{"compound": "Cu2PdGeO5", "space_group": "No. 51", "method": "r2SCAN", "density [g/cm³]": 5.55, "energy above competing phases [meV/atom]": 91, "cohesive energy [eV/atom]": 4.33}
{"compound": "CaYNiFeO6", "space_group": "Pc", "method": "r2SCAN+U", "calculated band gap [eV]": 0.2}
{"compound": "Fe2Ru3Ga", "space_group": "No. 123", "system": "double counting: fixed, kelvin: 600", "method": "r2SCAN+DMFT at 600 K with a fixed double counting", "magnetic ions' share of the states at the poorer edge of the gap by DMFT, taken as 0 if there is no gap or a wide band sets it [%]": 0.00}
{"compound": "ThScZrP2ON", "space_group": "R3m", "method": "r2SCAN", "density [g/cm³]": 6.25, "energy above competing phases [meV/atom]": 149, "cohesive energy [eV/atom]": 6.41}
{"compound": "Pd3InAs3", "space_group": "No. 4", "method": "r2SCAN+rVV10", "volume [Å³ per atom]": 18}
{"compound": "S", "space_group": "Pnnm", "system": "(101) surface", "method": "r2SCAN+D4", "ionization potential [eV]": 6.2}
{"compound": "Ba2V2Se5", "space_group": "No. 62", "method": "r2SCAN", "formation energy [eV per atom]": -1.5}
{"compound": "BaVSe4", "space_group": "P4/nbm", "method": "r2SCAN", "calculated band gap [eV]": 0.0}
{"compound": "LaYIrO5", "space_group": "C2/m", "method": "r2SCAN", "formation energy [eV per atom]": -2.7}
{"compound": "InSn3Sb", "space_group": "No. 12", "method": "r2SCAN+rVV10", "bulk modulus [GPa]": 44}
{"compound": "ScMnSi", "space_group": "No. 129", "method": "r2SCAN", "net magnetic moment [μB per atom]": 0.0}
{"compound": "La2Cu2O5", "space_group": "No. 13", "method": "r2SCAN+U", "density [g/cm³]": 6.80, "energy above competing phases [meV/atom]": 73}